## V2Mo2Al3 (space group R-3m, No. 166), (0001) surface plane, 6.1 Å thick film
PET-OMAD-S (machine-learned potential) results
E_surf: 2.07 J/m^2